First-principles data

| Formula | Case | Theory | Remark | Result |
|---|---|---|---|---|
| amorphous InGaZnO4 of low density (5.24 g/cm³) | In atom (with a share of the trapped electrons; neighbours O at 2.19, 2.22, 2.25 and 2.42 Å; nearest metal In at 2.93 Å; 1.65 Å from the defect) at an O vacancy (charge 0; the missing O was bonded to 2 In and 1 Zn; nearest metals In at 1.6 Å, In at 1.7 Å, Zn at 2.2 Å, Ga at 3.2 Å and Zn at 3.3 Å) | r²SCAN ΔSCF | not checked against measurements; a learned potential made the glass | In 3d core-level shift (CLS) from the mean In binding energy in the pristine film 0.08 eV |
| amorphous InGaZnO_x (In/Ga/Zn molar ratio 2/1/2) | random atom, without defects | HSE06 ΔSCF on r²SCAN geometries | not checked against measurements; a learned potential made the glass | In 3d core-level shift (CLS) from the mean In 3d BE of the defect-free film, maximum across 8 sites 0.21 eV; In 3d binding energy shift scatter (1σ, 8 sites) 0.22 eV; mean shift in O 1s core-electron binding energy (ΔCEBE) across 32 sites, measured from the oxygen average in the defect-free film -0.09 eV; O 1s core-level binding energy shift relative to the O average in the defect-free film (minimum over 32 sites) -0.72 eV; O 1s core-level shift (CLS) from the mean O 1s BE of the defect-free film, maximum across 32 sites 0.53 eV; O 1s binding energy shift scatter (1σ, 32 sites) 0.32 eV |
| amorphous InGaZnO_x (In/Ga/Zn molar ratio 1/1/2) | In atom (with a share of the trapped electrons; neighbours O at 2.14, 2.15, 2.29 and 2.31 Å; nearest metal In at 2.80 Å; 5.02 Å from the defect) at interstitial H (charge -1; as a hydroxyl; nearest metals Ga at 2.4 Å, In at 2.6 Å, Zn at 2.9 Å, Ga at 3.1 Å and Ga at 3.3 Å) | r²SCAN ΔSCF | not checked against measurements; a learned potential made the glass; metals trap two of the electrons, and in HSE06 such forms are almost never as stable as charge +1; includes a lasting rearrangement of the glass; without the cell's charged background, about 0.2 eV higher per unit of positive charge | In 3d core-level shift (CLS) from the mean In binding energy in the pristine film -0.32 eV |
| a-In2O3 | In atom (neighbours O at 2.12, 2.17, 2.19 and 2.22 Å; H at 1.83 Å; nearest metal In at 3.13 Å; 1.83 Å from the defect) at an O vacancy holding one H (charge +1; as H on metal; the missing O was bonded to 3 In; nearest metals In at 2.1 Å, In at 2.3 Å, In at 3.1 Å, In at 3.7 Å and In at 3.9 Å) | LAK ΔSCF on r²SCAN geometries | not checked against measurements; a learned potential made the glass; includes a lasting rearrangement of the glass; without the cell's charged background, about 0.2 eV higher per unit of positive charge | In 3d core-level shift (CLS) from the mean In binding energy in the pristine film 0.55 eV |
| amorphous InGaZnO_x (In/Ga/Zn molar ratio 4/1/1) | In atom (neighbours O at 2.12, 2.12, 2.15, 2.30, 2.33 and 2.42 Å; nearest metal In at 3.18 Å; 2.7 Å from the defect) at interstitial H (charge +1; as a hydroxyl; nearest metals In at 2.6 Å, Zn at 2.6 Å, In at 2.7 Å, In at 2.8 Å and Ga at 3.2 Å) | LAK ΔSCF on r²SCAN geometries | not checked against measurements; a learned potential made the glass; without the cell's charged background, about 0.2 eV higher per unit of positive charge | In 3d core-level shift (CLS) from the mean In binding energy in the pristine film 0.58 eV |
| amorphous In-Ga-Zn oxide (In:Ga:Zn = 10:1:1) | In atom (with a share of the trapped electrons; neighbours O at 2.05, 2.10, 2.16 and 2.28 Å; nearest metal In at 2.77 Å; 5.5 Å from the defect) at interstitial H (charge -1; as a hydroxyl; nearest metals In at 2.5 Å, In at 2.6 Å, In at 2.8 Å, In at 2.8 Å and Zn at 3.4 Å) | r²SCAN ΔSCF | not checked against measurements; a learned potential made the glass; it may ionize in a larger cell; metals trap two of the electrons, and in HSE06 such forms are almost never as stable as charge +1; without the cell's charged background, about 0.2 eV higher per unit of positive charge | In 3d core-level shift (CLS) from the mean In binding energy in the pristine film -0.90 eV |
| amorphous InGaZnO_x (In/Ga/Zn molar ratio 2/2/1) | In atom (neighbours O at 2.07, 2.11, 2.11, 2.22 and 2.22 Å; nearest metal Ga at 3.27 Å; 2.59 Å from the defect) at interstitial H (charge +1; as a hydroxyl; nearest metals In at 2.6 Å, In at 2.8 Å, In at 2.9 Å, In at 3.0 Å and Ga at 3.1 Å) | r²SCAN ΔSCF | not checked against measurements; a learned potential made the glass; without the cell's charged background, about 0.2 eV higher per unit of positive charge | In 3d core-level shift (CLS) from the mean In binding energy in the pristine film 0.43 eV |
| amorphous InGaZnO_x (In/Ga/Zn molar ratio 3/1/2) | In atom (with a share of the trapped electrons; neighbours O at 2.23, 2.25, 2.28 and 2.30 Å; nearest metal Zn at 3.10 Å; 1.66 Å from the defect) at an O vacancy holding one H (charge -1; as H on metal; the missing O was bonded to 3 In and 1 Zn; nearest metals In at 1.7 Å, In at 2.1 Å, In at 2.5 Å, In at 2.7 Å and Zn at 3.7 Å) | LAK ΔSCF on r²SCAN geometries | not checked against measurements; a learned potential made the glass; it may ionize in a larger cell; metals trap two of the electrons, and in HSE06 such forms are almost never as stable as charge +1; without the cell's charged background, about 0.2 eV higher per unit of positive charge | In 3d core-level shift (CLS) from the mean In binding energy in the pristine film -0.42 eV |
| amorphous Al2O3 on amorphous InGaZnO4 | In atom (bonded to 6 O at 2.06 to 2.33 Å; 3.5 Å from the defect's centre; 4.3 Å into the amorphous InGaZnO4 from the interface) at a Ga vacancy with added 2 H (charge +1; 2.0 Å into the amorphous InGaZnO4 from the interface) in a stack | r²SCAN ΔSCF on HSE06 geometries | atoms' shifts narrowly missed their lab check; one small model of the interface; includes a wider rearrangement of the stack; a lower structure may be missing | In 3d binding energy shift relative to the average inside the defect-free amorphous InGaZnO4 -0.05 eV |
| Si | defect pair of lithium at an interstitial site and indium on a lattice site (Li_i–In_Si), charge 0, atom: In with 4 Si at 2.46 to 2.57 Å and 1 Li at 2.50 Å, part of the defect | HSE06 ΔSCF on r²SCAN geometries | such values missed their lab check, which had only other elements; one k-point can split like atoms by about 0.3 eV | ΔEB(In 3d) relative to In_Si (q = -1) 0.59 eV |
| amorphous InGaZnO_x (In/Ga/Zn molar ratio 3/1/1) | In atom (neighbours O at 2.12, 2.14, 2.15, 2.21, 2.22 and 2.35 Å; nearest metal Ga at 2.90 Å), melt-quench model no. 1, without defects | HSE06 ΔSCF on r²SCAN geometries | not checked against measurements; a learned potential made the glass | In 3d core-level shift (CLS) from the mean In binding energy in the pristine film 0.14 eV |
| amorphous InGaZnO_x (In/Ga/Zn molar ratio 5/1/3) | In atom (with a share of the trapped electrons; neighbours O at 2.11, 2.14, 2.16 and 2.16 Å; nearest metal In at 2.80 Å; 5.32 Å from the defect) at interstitial H (charge -1; as a hydroxyl; nearest metals Ga at 2.4 Å, Ga at 2.6 Å, Zn at 2.6 Å, In at 2.7 Å and In at 2.8 Å) | LAK ΔSCF on r²SCAN geometries | not checked against measurements; a learned potential made the glass; it may ionize in a larger cell; metals trap two of the electrons, and in HSE06 such forms are almost never as stable as charge +1; includes a lasting rearrangement of the glass; without the cell's charged background, about 0.2 eV higher per unit of positive charge | In 3d core-level shift (CLS) from the mean In binding energy in the pristine film -0.66 eV |
| amorphous InGaZnO_x (In/Ga/Zn molar ratio 2/1/1) | metal with a share of the trapped electrons at an O vacancy holding one H (charge -1; with two electrons trapped on metals) | r²SCAN ΔSCF | not checked against measurements; a learned potential made the glass; without the cell's charged background, about 0.2 eV higher per unit of positive charge; most sites may ionize in a larger cell; some sites aren't minima in HSE06; some sites include a lasting rearrangement of the glass; most sites are probably less stable than at charge +1 | In 3d core-level shift (CLS) averaged over 17 In sites and referenced to the mean In binding energy in the defect-free film -0.46 eV; In 3d CLS (min. of 17 In sites, site BE minus average In BE in the defect-free film) -0.81 eV; In 3d chemical shift with respect to the average In 3d binding energy in the defect-free film, highest of 17 sites where that atom is indium -0.14 eV; ΔEB(In 3d) relative to the In average in the defect-free film (mean of the 4 sites coordinated to 3 O) -0.51 eV; ΔEB(In 3d) relative to the In average in the defect-free film (mean of the 10 sites coordinated to 4 O) -0.40 eV |
| amorphous InZnO_x (In/Zn = 1/1) | In atom (neighbours O at 2.11, 2.16, 2.18, 2.30, 2.45 and 2.47 Å; nearest metal Zn at 2.95 Å), melt-quench model no. 3, without defects | LAK ΔSCF on r²SCAN geometries | not checked against measurements; a learned potential made the glass | In 3d core-level shift (CLS) from the mean In binding energy in the pristine film 0.64 eV |
| amorphous In-Ga-Zn oxide (In:Ga:Zn = 4:2:3) | In atom (neighbours O at 2.08, 2.12, 2.13, 2.24 and 2.25 Å; nearest metal Ga at 3.19 Å; 2.34 Å from the defect) at an O vacancy (charge +2; the missing O was bonded to 2 In and 1 Ga; nearest metals In at 2.3 Å, In at 2.3 Å, Ga at 2.4 Å, Zn at 2.6 Å and Zn at 3.4 Å) | HSE06 ΔSCF on r²SCAN geometries | not checked against measurements; a learned potential made the glass; without the cell's charged background, about 0.2 eV higher per unit of positive charge | In 3d core-level shift (CLS) from the mean In binding energy in the pristine film 0.69 eV |
| amorphous InGaO_x (In/Ga = 1/1) | random atom, without defects | LAK ΔSCF on r²SCAN geometries | not checked against measurements; a learned potential made the glass | mean shift in In 3d core-electron binding energy (ΔCEBE) across 8 sites, measured from the indium average in the defect-free film -0.08 eV; In 3d core-level binding energy shift relative to the In average in the defect-free film (minimum over 8 sites) -0.48 eV; In 3d core-level shift (CLS) from the mean In 3d BE of the defect-free film, maximum across 8 sites 0.55 eV; In 3d binding energy shift scatter (1σ, 8 sites) 0.31 eV; ΔEB(In 3d) relative to the In average in the defect-free film (mean of the 3 sites coordinated to 5 O) -0.04 eV; ΔEB(In 3d) relative to the In average in the defect-free film (mean of the 4 sites coordinated to 6 O) -0.01 eV |
| amorphous In-Zn oxide (In:Zn = 5:1) | In atom (with a share of the trapped electrons; neighbours O at 2.05, 2.24, 2.27 and 2.31 Å; nearest metal In at 3.12 Å; 1.84 Å from the defect) at an O vacancy (charge 0; the missing O was bonded to 3 In and 1 Zn; nearest metals In at 1.8 Å, Zn at 2.4 Å, In at 2.6 Å, In at 2.7 Å and In at 3.0 Å) | r²SCAN ΔSCF | not checked against measurements; a learned potential made the glass; it may ionize in a larger cell | In 3d core-level shift (CLS) from the mean In binding energy in the pristine film -0.48 eV |